[r²SCAN] Al2Ga4AsP5 in No. 1 (remark: doubtful): CBM effective mass = 0.33 m_0